Formula, Symmetry, Method, Remark, Result, experiment
tetragonal AsBeLi, P4/nmm, r2SCAN meta-GGA, -, magnetic moment 0.00 μB/atom, -
monoclinic AlInS₃, Cc, the Wannier-Mott model (on r2SCAN's masses and permittivity), -, a_exc (Wannier-Mott) 11.7 Å; exciton binding energy Eb (Wannier–Mott model) 0.120 eV, -
CoP₃ skutterudite, -, HSE06 hybrid DFT, -, ρ_calc 4.50 g/cc, "density 4.41 g/cm³ (skutterudite, 298 K, X-ray density)"
trigonal Cu₃KSe₂, P3̄m1, r2SCAN meta-GGA, -, enthalpy of formation -0.50 eV per atom, -
cubic Li₃NbS₄, P4̄3m, "r2SCAN, for one domain at 0 K", -, magnitude of the longitudinal piezoelectric coefficient d33 along c 0.0 pC/N, -
rock salt TeZn, -, "r2SCAN+rVV10, for the best-conducting or the mean polarisation", -, lowest plasmon resonance energy (max-conductivity or avg. polarization) 1.25 eV, -
orthorhombic KO₅Ta₂, Cmmm, r2SCAN+rVV10, -, computed energy gap 0.00 eV, -
orthorhombic BaInLaTe₃, Imm2, HSE06 hybrid DFT, -, V/N 39.4 Å^3/atom, -
orthorhombic GaMgNi, Imma, "PBEsol, Reuss's bound at 300 K", -, PBEsol-calculated K_Reuss at room temperature 102.4 GPa, -
tetragonal OTeTh, P4/nmm, DFT (PBEsol), -, enthalpy of formation -2.67 eV per atom, -
orthorhombic AuLi₇N₂, Cmmm, r2SCAN meta-GGA, -, ρ_calc 3.56 g/cc; decomposition energy ΔEd (compound minus competing phases) 15 meV/atom; E_coh 2.85 eV per atom, -
orthorhombic AlF₆LiNa₂, Pna2₁, "r2SCAN, of the electrons alone, at long wavelengths", -, Δn 0.004; refractive index n 1.355, -
monoclinic BN₅Sr₂, C2/m, HSE06 hybrid DFT, -, computed minimum direct band gap 3.82 eV; ρ_calc 2.90 g/cc; decomposition energy ΔEd (compound minus competing phases) 43 meV/atom, -
tetragonal ReTc₂Ti, I4/mmm, PBEsol with the coupling to phonons, -, Sommerfeld constant γ 13.60 mJ/(mol K²), -
cubic MnRu, Pm3̄m, r2SCAN meta-GGA, -, enthalpy of formation -0.12 eV per atom, -
tetragonal Nb₄NiP, P4/nbm, r2SCAN meta-GGA, -, computed energy gap 0.00 eV, -
orthorhombic B₆Nb₅, Cmmm, r2SCAN meta-GGA, -, V/N 10.8 Å^3/atom, -
LuBr2, P-3m1, r2SCAN+rVV10, -, magnetic moment 0.00 μB/atom, -
hexagonal As₂Lu₃Te, P6₃/mmc, "phonons alone in r2SCAN, at 300 K", -, mean free path of conduction electrons at room temperature with the r2SCAN meta-GGA 14.8 nm, -
ScPd5H4, C2, DFT (PBEsol), -, resistivity ρ at 300 K 19.9 micro-ohm cm, -
orthorhombic LaS₃Sc, Cmcm, r2SCAN meta-GGA, -, ε_elec from r2SCAN 7.43, -
RbH, Cmcm, r2SCAN+rVV10, -, ρ_calc 3.00 g/cc; decomposition energy ΔEd (compound minus competing phases) 29 meV/atom; E_coh 1.83 eV per atom, "RbH (Fm-3m): cohesive energy 1.82 eV per atom; RbH (rock salt, Fm-3m): density 2.59 g/cm³ (X-ray density)"
tetragonal Au₂Ca₅Cd, I4/mcm, "r2SCAN+rVV10, from the Fermi surface", -, mean intraband plasma frequency 3.15 eV, -
monoclinic AlIn₃SSe₅, Pm, r2SCAN+rVV10, -, ρ_calc 5.13 g/cc; decomposition energy ΔEd (compound minus competing phases) 40 meV/atom; E_coh 3.59 eV per atom, -
rhombohedral Li₃N₄NaO₁₂, R32, r2SCAN meta-GGA, -, V/N 10.3 Å^3/atom, -
tetragonal BrOTeY, P4/nmm, "a learned potential, which relaxed it where DFT didn't", -, MLIP equilibrium volume V0 23.57 Å^3/atom; energy of formation from structural optimisation using only a machine-learning force field -2.419 eV per atom; energy above the convex hull after relaxation with a machine-learned potential alone 59 meV/atom, -
monoclinic LiPSe₂, Cc, HSE06 hybrid DFT, -, magnetic moment 0.00 μB/atom, -
tetragonal Al₂CuNiSi₂, I4̄2d, r2SCAN meta-GGA, -, computed energy gap 0.00 eV, -
Ag3HgAsO4, P1, r2SCAN meta-GGA, -, mh* along the heaviest direction 4.19 mₑ; separation ΔE between the top valence band and the next lower band at the hole band edge 0.71 eV; minimum interband spacing to the next-higher band over near-edge electron states 3.09 eV; closest approach in energy of the top valence band to the next lower band around the VBM 0.59 eV; splitting between the spin-up and spin-down conduction band minima 0.00 eV; depth of the highest opposite-spin valence state below the valence band maximum 0.00 eV, -
trigonal As₄Ga₄Sr, P3̄m1, r2SCAN meta-GGA, -, ρ_calc 5.18 g/cc; decomposition energy ΔEd (compound minus competing phases) 36 meV/atom; E_coh 3.34 eV per atom, -
cubic BHfOs₃, Pm3̄m, r2SCAN meta-GGA, -, decomposition energy ΔEd (compound minus competing phases) 123 meV/atom; DOS at EF 0.39 per eV per atom, -
RbP4N7, Pnma, "r2SCAN with independent particles and HSE06's gap, where absorption reaches 1 per μm", "by direct transitions alone, 0.26 eV above the indirect gap", E(α = 1 μm⁻¹) 5.58 eV, -